{"formula": "triclinic potassium cobalt sulfide K5Co8S10", "sg": "P1, #1", "xc": "r²SCAN", "E_form [eV/atom]": -0.80}
{"formula": "cubic lithium silver antimonide LiAgSb", "sg": "F-43m, #216", "xc": "r²SCAN", "E_form [eV/atom]": -0.30}